DFT-PBEsol run on AgAu2Pb in Cmc21 (remark: doubtful) finished: density of electronic states g(E) within roughly 0.2 eV on either side of the Fermi level = 0.369 states/eV per atom
AM05 run on MnPt4Ni4 in I4/mmm finished: density of electronic states g(E) within roughly 0.2 eV on either side of the Fermi level = 1.243 states/eV per atom, spin polarisation in the vicinity of the Fermi level = -27.79 %, maximum local spin moment = 3.178 μ_B
DFT-HSE06 run on SnSbSe2 in P21/m finished: density of electronic states g(E) within roughly 0.2 eV on either side of the Fermi level = 0.145 states/eV per atom
OFR2 run on Pt5ZnP in P4/mmm, pressurized to 10 GPa finished: density of electronic states g(E) within roughly 0.2 eV on either side of the Fermi level = 0.421 states/eV per atom
DFT-r2SCAN run on Mg3Sc4Al in P4/mmm finished: density of electronic states g(E) within roughly 0.2 eV on either side of the Fermi level = 0.848 states/eV per atom, VRH shear modulus G = 36.67 GPa, E_Hill = 90.78 GPa, elastic stiffness constant C11 = 81.03 GPa, elastic stiffness constant C12 = 44.56 GPa, elastic stiffness constant C13 = 48.98 GPa
DFT (LDA) run on PdTe2 in P-3m1, -1.5% (10-10) biaxial strain finished: density of electronic states g(E) within roughly 0.2 eV on either side of the Fermi level = 0.487 states/eV per atom, mean Fermi velocity ⟨vF⟩ = 6.550 10⁵ m/s, ΔE vs. the undeformed cell = 3.318 meV per atom, mean in-plane normal stress in the tension-positive convention = -1.565 GPa
rVV10 run on TaHf2Se6 in C2/m finished: density of electronic states g(E) within roughly 0.2 eV on either side of the Fermi level = 0.342 states/eV per atom
DFT-PBEsol run on EuNiGe3 in I4mm (remark: doubtful: the average over energy may be far from the value at the Fermi level itself, and can even change the other way) finished: density of electronic states g(E) within roughly 0.2 eV on either side of the Fermi level = 0.663 states/eV per atom, spin polarisation in the vicinity of the Fermi level = 50.40 %
DFT-HSE06 run on Ni2InBi in P4mm finished: density of electronic states g(E) within roughly 0.2 eV on either side of the Fermi level = 0.320 states/eV per atom, mean Fermi velocity ⟨vF⟩ = 7.019 10⁵ m/s
SOGGA11 run on Ce3Ni2B2N3 in I4/mmm, +1% biaxial strain in (001), no Poisson relaxation finished: density of electronic states g(E) within roughly 0.2 eV on either side of the Fermi level = 1.149 states/eV per atom
DFT (LDA) run on UAuCu4 in F-43m finished: density of electronic states g(E) within roughly 0.2 eV on either side of the Fermi level = 1.996 states/eV per atom, spin polarisation in the vicinity of the Fermi level = 84.68 %, maximum local spin moment = 1.258 μ_B
DFT-HSE06 run on In4NAs3 in Pmm2 finished: density of electronic states g(E) within roughly 0.2 eV on either side of the Fermi level = 0.015 states/eV per atom
vdW-DF2 run on TiNb5Ge3 in R3 finished: density of electronic states g(E) within roughly 0.2 eV on either side of the Fermi level = 0.548 states/eV per atom
AM05 run on B20 CrSi finished: density of electronic states g(E) within roughly 0.2 eV on either side of the Fermi level = 1.034 states/eV per atom
DFT-PBEsol run on Mn3As in P6322 (remark: not the ground state) finished: density of electronic states g(E) within roughly 0.2 eV on either side of the Fermi level = 0.978 states/eV per atom, spin polarisation in the vicinity of the Fermi level = 28.39 %, maximum local spin moment = 1.877 μ_B
DFT-PBEsol run on Ni3Si4 in C2/m finished: density of electronic states g(E) within roughly 0.2 eV on either side of the Fermi level = 0.327 states/eV per atom
DFT (LDA) run on Li2AuSb in F-43m, -0.75% uniaxial strain along [110] finished: density of electronic states g(E) within roughly 0.2 eV on either side of the Fermi level = 0.087 states/eV per atom, ΔE vs. the undeformed cell = 0.139 meV per atom, applied uniaxial stress (σ > 0 for tension) = -0.338 GPa
DFT-r2SCAN run on Ti4GeC2Se in P-6m2, lattice fixed to that of Ti4SnC2Se finished: density of electronic states g(E) within roughly 0.2 eV on either side of the Fermi level = 0.428 states/eV per atom
DFT-HSE06 run on Sn3Se2Te4 in P-6m2, lattice fixed to that of Mo3Se2Te4 finished: density of electronic states g(E) within roughly 0.2 eV on either side of the Fermi level = 0.509 states/eV per atom
DFT-r2SCAN run on Hf3Zr2N4 in C2/m, -1.2% biaxial strain in the (001) plane finished: density of electronic states g(E) within roughly 0.2 eV on either side of the Fermi level = 0.321 states/eV per atom, ΔE vs. the undeformed cell = 5.717 meV per atom, mean in-plane normal stress in the tension-positive convention = -5.845 GPa
HLE17 run on Ti2Cu3 in P4/nmm, +3.6% biaxial strain in (001), no Poisson relaxation finished: density of electronic states g(E) within roughly 0.2 eV on either side of the Fermi level = 0.645 states/eV per atom, spin polarisation in the vicinity of the Fermi level = 8.93 %, maximum local spin moment = 0.969 μ_B
HISS run on Pt5AgSe in P4/mmm finished: density of electronic states g(E) within roughly 0.2 eV on either side of the Fermi level = 0.379 states/eV per atom
DFT-HSE06 run on In4Co in Ibam, lattice fixed to that of Mg4Co (remark: doubtful) finished: density of electronic states g(E) within roughly 0.2 eV on either side of the Fermi level = 0.320 states/eV per atom, spin polarisation in the vicinity of the Fermi level = -0.51 %, maximum local spin moment = 1.625 μ_B
AM05 run on Mg2Cd3InCu2 in C222 finished: density of electronic states g(E) within roughly 0.2 eV on either side of the Fermi level = 0.316 states/eV per atom
LDA (VWN) run on Sc4As2PSe in P4/mmm finished: density of electronic states g(E) within roughly 0.2 eV on either side of the Fermi level = 0.235 states/eV per atom
DFT-PBEsol run on Heusler MnCo2Sn, +2% uniaxial deformation along [110] finished: density of electronic states g(E) within roughly 0.2 eV on either side of the Fermi level = 0.335 states/eV per atom, mean Fermi velocity ⟨vF⟩ = 5.276 10⁵ m/s, spin polarisation in the vicinity of the Fermi level = 79.82 %, maximum local spin moment = 3.141 μ_B, magnetocrystalline anisotropy per atom (positive favours an easy axis over an easy plane) = 0.009 meV per atom, volumetric magnetocrystalline anisotropy Kmc (positive for easy axis, negative for easy plane) = 0.108 MJ/m³ [expt.: unstrained MnCo2Sn (L2_1, Fm-3m): ordered moment 3.6 μB (for Mn)]
SOGGA11 run on rock-salt YS finished: density of electronic states g(E) within roughly 0.2 eV on either side of the Fermi level = 0.444 states/eV per atom, mean Fermi velocity ⟨vF⟩ = 8.940 10⁵ m/s
DFT-r2SCAN run on Ti6CoBi in Pm-3, at 6 GPa (remark: doubtful: the average over energy may be far from the value at the Fermi level itself, and can even change the other way) finished: density of electronic states g(E) within roughly 0.2 eV on either side of the Fermi level = 0.982 states/eV per atom
DFT-HSE06 run on YRh2GaPb in P4/nmm (remark: doubtful: it relaxed to a cell whose proportions differ from the given one's by over 8%) finished: density of electronic states g(E) within roughly 0.2 eV on either side of the Fermi level = 0.545 states/eV per atom
DFT-HSE06 run on Pt3PdGe4 in Pm, lattice fixed to that of Pt3NiGe4 finished: density of electronic states g(E) within roughly 0.2 eV on either side of the Fermi level = 0.220 states/eV per atom
r2SCAN+D3(BJ) run on Au4In3Sb3 in P3m1 finished: density of electronic states g(E) within roughly 0.2 eV on either side of the Fermi level = 0.343 states/eV per atom
DFT-PBEsol run on Zr3NiO in Cmcm, -1% biaxial strain in the (001) plane finished: density of electronic states g(E) within roughly 0.2 eV on either side of the Fermi level = 0.650 states/eV per atom, ΔE vs. the undeformed cell = 3.291 meV per atom, mean in-plane normal stress in the tension-positive convention = -3.301 GPa